Calculated properties

free-standing HfO₂ slab (parent phase: monoclinic P21/c, orientation: (110), cation layers: 8), at +1.5% biaxial strain, bare by r2SCAN+rVV10 (remark: not checked against measurements) => surface energy σ (mean of both faces, relative to the equally strained crystal) 1.8 J m-2, excess energy over the strain-free bulk monoclinic polymorph (P21/c) 577.4 meV per cation, parent-crystal energy at the film's strain, referenced to the bulk monoclinic P21/c phase at zero strain 17.5 meV per cation, magnitude of the vacuum-level offset between the two faces 0.00 eV
H atom transfer from adsorbed SiHF₃ to the Si-terminated NiSi₂(111) surface, leaving SiF₃* by rev-vdW-DF2 => length of the breaking Si-H bond in the transition state 1.65 angstrom, ν‡ (magnitude of the imaginary frequency, fixed slab) 245 cm-1, net Bader charge of the adsorbate at the transition state -0.33 e, ΔE_ZPE‡ for the forward reaction -0.10 eV